Calculated properties

amorphous InGaZnO4 with a low mass density of 4.75 g cm⁻³, Ga atom (bonded to 4 O at 1.81 to 1.88 Å), no defects, quench #8 / r²SCAN with semicore states (remark: such values missed their lab check; a learned potential made the glass) / quadrupole coupling C_Q of ⁷¹Ga 20.0 MHz
amorphous In-Ga-Zn oxide (In:Ga:Zn = 1:2:1), Ga atom (bonded to 5 O; 4.00 Å from the defect) at an O vacancy holding one H (charge -1; as H on metal; the missing O was bonded to 3 Ga; nearest metals Ga at 1.4 Å, Zn at 2.0 Å, Ga at 2.3 Å, Zn at 3.0 Å and Ga at 3.2 Å) / HSE06 on r²SCAN geometries (remark: such values missed their lab check; a learned potential made the glass; metals trap two of the electrons, and in HSE06 such forms are almost never as stable as charge +1) / quadrupole coupling C_Q of ⁷¹Ga -27.6 MHz
am-Ga2O3, Ga atom (bonded to 4 O; 3.20 Å from the defect) at an O vacancy holding two H (charge 0; as two H on metals; the missing O was bonded to 3 Ga; nearest metals Ga at 1.8 Å, Ga at 1.8 Å, Ga at 2.5 Å, Ga at 3.1 Å and Ga at 3.5 Å) / LAK on r²SCAN geometries (remark: such values missed their lab check; a learned potential made the glass) / quadrupole coupling C_Q of ⁷¹Ga 24.5 MHz
amorphous phase of In-Ga-Zn-O with 2:3:1 cation stoichiometry, Ga atom (bonded to 4 O; 3.73 Å from the defect) at an O vacancy holding two H (charge 0; as two H on metals; the missing O was bonded to 2 In, 1 Ga and 1 Zn; nearest metals In at 1.8 Å, Ga at 2.1 Å, Zn at 2.4 Å, In at 2.4 Å and In at 3.4 Å) / DFT (r2SCAN) (remark: such values missed their lab check; a learned potential made the glass) / quadrupole coupling C_Q of ⁷¹Ga -12.9 MHz / field-gradient asymmetry η 0.56
amorphous In-Ga-Zn oxide (In:Ga:Zn = 2:1:3), Ga atom (bonded to 4 O; to 5 O without the defect; 3.86 Å from the defect) at interstitial H (charge +1; as a hydroxyl; nearest metals Zn at 2.4 Å, Zn at 2.4 Å, In at 2.7 Å, In at 2.8 Å and In at 2.8 Å) / HSE06 on r²SCAN geometries (remark: such values missed their lab check; a learned potential made the glass) / quadrupole coupling C_Q of ⁷¹Ga -11.5 MHz
amorphous phase of In-Ga-Zn-O with 1:3:2 cation stoichiometry, Ga atom (bonded to 4 O at 1.84 to 1.88 Å), no defects, quench #7 / LAK on r²SCAN geometries (remark: such values missed their lab check; a learned potential made the glass) / quadrupole coupling C_Q of ⁷¹Ga -16.8 MHz
amorphous phase of In-Ga-Zn-O with 1:4:1 cation stoichiometry, Ga atom (bonded to 6 O; 3.71 Å from the defect) at an O vacancy holding one H (charge +1; as H on metal; the missing O was bonded to 3 Ga; nearest metals Ga at 1.8 Å, Ga at 2.0 Å, Ga at 2.2 Å, Ga at 3.1 Å and Zn at 3.1 Å) / HSE06 on r²SCAN geometries (remark: such values missed their lab check; a learned potential made the glass) / quadrupole coupling C_Q of ⁷¹Ga 4.6 MHz
amorphous phase of In-Ga-Zn-O with 2:1:1 cation stoichiometry, Ga atom (bonded to 4 O; 3.48 Å from the defect) (the higher in coupling of 2 such) at interstitial H (charge +1; as a hydroxyl; nearest metals Zn at 2.3 Å, Zn at 2.3 Å, In at 2.6 Å, Ga at 2.8 Å and In at 3.0 Å) / LAK on r²SCAN geometries (remark: such values missed their lab check; a learned potential made the glass) / quadrupole coupling C_Q of ⁷¹Ga 7.2 MHz
amorphous phase of In-Ga-Zn-O with 1:3:6 cation stoichiometry, Ga atom (bonded to 4 O; 2.86 Å from the defect) at interstitial H (charge -1; as a hydroxyl; nearest metals Zn at 2.4 Å, Zn at 2.5 Å, Ga at 2.8 Å, Ga at 2.9 Å and Zn at 2.9 Å) / DFT (r2SCAN) (remark: such values missed their lab check; a learned potential made the glass; it may ionize in a larger cell; metals trap two of the electrons, and in HSE06 such forms are almost never as stable as charge +1) / quadrupole coupling C_Q of ⁷¹Ga 18.4 MHz / field-gradient asymmetry η 0.59
amorphous phase of In-Ga-Zn-O with 1:1:4 cation stoichiometry, Ga atom (bonded to 4 O; 3.79 Å from the defect) at an O vacancy (charge +2; the missing O was bonded to 1 In, 1 Ga and 2 Zn; nearest metals Ga at 2.0 Å, Zn at 2.1 Å, Zn at 2.6 Å, In at 2.7 Å and Zn at 3.2 Å) / DFT (r2SCAN) (remark: such values missed their lab check; a learned potential made the glass; includes a lasting rearrangement of the glass) / quadrupole coupling C_Q of ⁷¹Ga 21.3 MHz / field-gradient asymmetry η 0.58
amorphous Ga-Zn-O with Ga:Zn = 1:2, Ga atom (bonded to 4 O; 3.66 Å from the defect) at interstitial H (charge -1; as H on metal; nearest metals Zn at 1.7 Å, Zn at 1.7 Å, Zn at 2.6 Å, Ga at 2.6 Å and Zn at 3.4 Å) / LAK on r²SCAN geometries (remark: such values missed their lab check; a learned potential made the glass; usually not the lowest form at this charge) / quadrupole coupling C_Q of ⁷¹Ga 29.1 MHz
amorphous In-Ga-O with In:Ga = 1:5, Ga atom (bonded to 5 O; 3.69 Å from the defect) at an O vacancy holding one H (charge +1; as H on metal; the missing O was bonded to 3 Ga; nearest metals Ga at 2.0 Å, Ga at 2.2 Å, Ga at 2.7 Å, Ga at 3.0 Å and Ga at 3.3 Å) / DFT (r2SCAN) (remark: such values missed their lab check; a learned potential made the glass; includes a lasting rearrangement of the glass) / quadrupole coupling C_Q of ⁷¹Ga -9.2 MHz / field-gradient asymmetry η 0.60
amorphous In-Ga-Zn oxide (In:Ga:Zn = 2:2:1), Ga atom (bonded to 4 O at 1.84 to 1.89 Å), defect-free, quenched sample 8 / DFT (r2SCAN) (remark: such values missed their lab check; a learned potential made the glass; the sign means little, as η is near 1) / quadrupole coupling C_Q of ⁷¹Ga 15.9 MHz / field-gradient asymmetry η 0.92
amorphous phase of In-Ga-Zn-O with 3:1:2 cation stoichiometry, Ga atom (bonded to 4 O at 1.83 to 1.90 Å) (the higher in coupling of 2 such), no defects, quench #7 / DFT (r2SCAN) (remark: such values missed their lab check; a learned potential made the glass) / quadrupole coupling C_Q of ⁷¹Ga 18.8 MHz / field-gradient asymmetry η 0.47
amorphous Ga-Zn oxide (Ga:Zn = 2:1), Ga atom (bonded to 5 O; 3.96 Å from the defect) at an O vacancy (charge +2; the missing O was bonded to 3 Ga; nearest metals Ga at 2.0 Å, Ga at 2.2 Å, Ga at 2.4 Å, Zn at 3.1 Å and Ga at 3.1 Å) / LAK on r²SCAN geometries (remark: such values missed their lab check; a learned potential made the glass; the sign means little, as η is near 1) / quadrupole coupling C_Q of ⁷¹Ga -17.7 MHz